First-principles data

Compound  Case  Theory  Remark  Trap level E<sub>t</sub>(+3/+2) referenced to E<sub>V</sub> of orthorhombic HfO<sub>2</sub> [eV]
an O vacancy with added NH near the interface of orthorhombic HfO2(100) on amorphous SiO2  0.3 Å into the orthorhombic HfO2 from interface 1  DFT-HSE06  one site in one model; a metastable level; the passivant doesn't stay bonded at the defect; a nearby site is lower; a lower state of another sort isn't counted; includes a wider rearrangement of the stack; its depth differs with its charge; this method missed its lab check  2.12